First-principles data

Q: What does PBE give for the (0001) surface of SnGe in R-3m (21.2 Å film, hydrogen-capped)?
A: The conduction band minimum below the vacuum level is 4.31 eV.

Q: What does r2SCAN give for a neutral missing rhodium atom in LiRhAl₂ in I4/mmm (+2% biaxial (001) strain, 32-atom supercell, elemental reference states) (remark: doubtful: it includes the strain energy of another functional's geometry)?
A: The defect formation enthalpy ΔH_f is 3.36 eV.

Q: What does PBE give for the Co₂NiSi₆(100) surface in Immm (slab thickness = 7.6 Å)?
A: The avg. NN distance r_NN is 2.326 angstrom, the film thickness t from the outermost nuclear positions is 5.875 angstrom and the shortest interatomic contact is 2.297 angstrom.

Task: estimate the r2SCAN result for the (110) surface of TiVGe4 in F222 (8.5 Å film).
Answer: avg. NN distance r_NN 2.529 angstrom, film thickness t from the outermost nuclear positions 7.719 angstrom and shortest interatomic contact 2.514 angstrom

Task: estimate the PBEsol result for the ordered TaW₁.₅Mo₀.₅(010) surface in Cmm2 (slab thickness = 9.1 Å).
Answer: near-Fermi-level density of states (DOS, window half-width ≈ 0.2 eV) 0.737 states/eV per atom

Q: What does r2SCAN+SOC give for Sn3PbGe2Si2 in Fmm2 (remark: doubtful: it includes the strain energy of another functional's geometry)?
A: The ΔH_f is 0.18 eV per atom.

Q: What does LDA give for an indium-for-scandium substitution in ScZnAlO₄ in R3m (on 1 of 4 sublattice sites)?
A: The substitution energy is 5.35 eV.

Q: What does r2SCAN give for the ordered MgS₀.₅Se₀.₅(110) surface in P4/mmm (slab thickness = 10.6 Å)?
A: The avg. NN distance r_NN is 2.591 angstrom, the film thickness t from the outermost nuclear positions is 8.442 angstrom and the shortest interatomic contact is 2.489 angstrom.

Q: What does MACE-MPA-0 (machine-learned potential) give for a selenium-for-bromine substitution in Cs₂PdBr₄ (cesium tetrabromopalladate(II)) in P4/mmm (on 1 of 16 sublattice sites)?
A: The substitution energy is 1.86 eV.

Q: What does PBEsol give for Sr₃ZrTi₂O₉ in P3̄m1?
A: The ΔH_f is -3.31 eV per atom.

Task: estimate the PBE result for a neutral N-on-C antisite in TaNbCN in P3m1 (36-atom cell).
Answer: mean outward displacement of first-shell atoms from the defect site 0.004 angstrom and largest displacement magnitude among host-lattice atoms 0.014 angstrom

Q: What does LDA give for a sulfur-for-selenium substitution (3-fold site) in Chevrel-phase Mo₆TlSe₈ (on 1 of 16 sublattice sites)?
A: The near-Fermi-level density of states (DOS, window half-width ≈ 0.4 eV) is 0.528 states/eV per atom.